First-principles data

WC gives GaAlO<sub>3</sub> (R32) ((10-10) plane strained biaxially by -3.6%) (remark: doubtful: it includes the strain energy of another functional's geometry) an energy relative to the unstrained cell of 14.51 meV/atom. GFN1-xTB (tight binding) gives ordered Ga<sub>0.375</sub>Al<sub>0.625</sub>As (P3m1) (+2.4% biaxial (11-20) strain at constant perpendicular cell length) an energy relative to the unstrained cell of 11.29 meV/atom and a mean in-plane stress, positive in tension of 3.132 GPa.